Computed values

At the DFT (r2SCAN) level, hexagonal strontium metaantimonate (SrSb2O6) (P6_3/mcm, No. 193) shows a Sr RMS displacement per axis at 0 K of 0.041 Å, a Sb RMS displacement per axis at 0 K of 0.031 Å and an O RMS displacement per axis at 0 K of 0.055 Å.
At the DFT (r2SCAN) level, SrGa2O4 (P21/c) shows a Sr RMS displacement per axis at 0 K of 0.042 Å, a Ga RMS displacement per axis at 0 K of 0.039 Å and an O RMS displacement per axis at 0 K of 0.060 Å.